Simulation summary

Q: What does optB86b-vdW give for tetragonal BiOBr (remark: doubtful: it includes the strain energy of another functional's geometry)?
A: The formation energy is -1.4 eV/atom.
In the lab, BiOBr (P4/nmm) shows a formation enthalpy of -297 kJ/mol.

Q: What does MACE-MPA-0 (machine-learned potential) give for a nanosheet of GeTiO3?
A: The formation energy is -2.4 eV/atom.

Q: What does PBE+D4 give for SrCl2 (space group P-62m) (remark: doubtful: the cell isn't fully relaxed)?
A: The formation energy is -2.7 eV/atom.
In the lab, SrCl2 (Fm-3m) shows a formation enthalpy of -828.4 kJ/mol (298 K).

Task: estimate the PET-OMat-S (machine-learned potential) result for PbSb2Te4 (space group R-3m) (remark: doubtful: it includes the strain energy of another functional's geometry).
Answer: formation energy -0.2 eV/atom

Q: What does PET-OMat-S (machine-learned potential) give for a nanosheet of ReMoW2S8 (space group Pm) (thickness 1 layer) (remark: doubtful: it includes the strain energy of another functional's geometry)?
A: The formation energy is -0.7 eV/atom.

Q: What does PBEsol give for InSc4N5 (space group R-3m)?
A: The formation energy is -1.6 eV/atom.

Task: estimate the LDA result for ZnIn2Te4 (space group I-4).
Answer: formation energy -0.3 eV/atom

Q: What does PET-OMAD-S (machine-learned potential) give for SnSe2 (space group I-42d) (remark: doubtful: it relaxed to a cell whose proportions differ from the given one's by over 8%)?
A: The formation energy is -0.3 eV/atom.
Measurements on SnSe2 (P-3m1) find a formation enthalpy of -124.7 kJ/mol (298 K).

Task: estimate the LDA result for a nanosheet of PtPBr (space group P3m1) (thickness 1 layer) (remark: doubtful: it includes the strain energy of another functional's geometry).
Answer: formation energy -0.3 eV/atom

Q: What does r²SCAN give for Te4Se5 (space group P1) (remark: doubtful: it includes the strain energy of another functional's geometry)?
A: The formation energy is 0.0 eV/atom.

Task: estimate the PBE result for Si8Ge3C3Sn2 (space group P3m1).
Answer: formation energy 0.5 eV/atom

Task: estimate the LDA result for ZnTa2S4 (space group P-3m1) (remark: doubtful: it includes the strain energy of another functional's geometry).
Answer: formation energy -1.0 eV/atom

Task: estimate the PBEsol result for KF (space group Fm-3m).
Answer: formation energy -2.7 eV/atom
Experimentally, it has a formation enthalpy of -568.6 kJ/mol (298 K).

Task: estimate the vdW-DF-cx result for Li3NaH4 (space group Pm-3m).
Answer: formation energy -0.4 eV/atom

Task: estimate the PET-OMat-S (machine-learned potential) result for VNb5N3 (space group Cm).
Answer: formation energy -0.9 eV/atom

Task: estimate the PBEsol result for Zr3Hf3O2 (space group P321).
Answer: formation energy -1.5 eV/atom

Task: estimate the PBE result for Y4PS3 (space group Pm-3m).
Answer: formation energy -2.0 eV/atom

Q: What does PBEsol give for CaZnC2O6 (space group R-3)?
A: The formation energy is -1.9 eV/atom.

Task: estimate the PET-OMat-S (machine-learned potential) result for 1T-CoTe2 (remark: doubtful: it includes the strain energy of another functional's geometry).
Answer: formation energy -0.2 eV/atom
Experimentally, CoTe2 (Pnnm) has a formation enthalpy of -19.5 kcal/mol (measured at 603-723 K, corrected to 298 K with estimated heat capacity change, emf cell).

Q: What does PBE give for CdZn4MgO6 (space group P3m1)?
A: The formation energy is -1.5 eV/atom.

Task: estimate the SevenNet-0 (machine-learned potential) result for NiCoSi4 (space group R-3m).
Answer: formation energy -0.4 eV/atom

Q: What does LDA give for Al2Ru4NbTi (space group R-3m)?
A: The formation energy is -0.7 eV/atom.

Task: estimate the r²SCAN result for Nb2Se3 (space group P21/m) (remark: doubtful: it includes the strain energy of another functional's geometry).
Answer: formation energy -1.0 eV/atom

Task: estimate the PET-OMAD-S+D3(BJ) (machine-learned potential) result for In2Al3GaSb2As4 (space group C2).
Answer: formation energy -0.2 eV/atom